Simulation summary

r²SCAN run on monoclinic Cd2ZnSSe2 [Cm], Cu_Zn (next to 1 S and 3 Se), 16.7% Cu substitution (remark: doubtful: the moment doesn't fit the electron count, so bands are partly filled on this k-mesh) finished: M_tot per cell = 0.825 μ_B, largest local magnetic moment (spin contribution) = 0.300 μ_B